{"formula": "wurtzite aluminum nitride", "sg": "P6_3mc, No. 186", "case": "Zr_Al–Si_Al center, charge +1, spin 1/2, about C1 symmetry, nucleus: Al with 4 N at 1.87 to 1.92 Å, 2.99 Å from the atom with the most spin", "xc": "r²SCAN on HSE06 geometries", "remark": "the isotropic part lacks core polarization", "isotropic hyperfine parameter a for ²⁷Al [MHz]": 27.1, "²⁷Al dipolar hyperfine coupling b (A∥ = a_iso + 2b) [MHz]": -0.36}
{"formula": "α-alumina", "sg": "R-3c, No. 167", "case": "v_O–Y_Al center, charge -1, spin 1/2, about C1 symmetry, nucleus: Al with 5 O at 1.82 to 2.05 Å, 2.7 Å from the atom with the most spin", "xc": "DD-PBE0 on HSE06 geometries", "remark": "the isotropic part lacks core polarization", "isotropic hyperfine parameter a for ²⁷Al [MHz]": 470, "²⁷Al dipolar hyperfine coupling b (A∥ = a_iso + 2b) [MHz]": 23.4}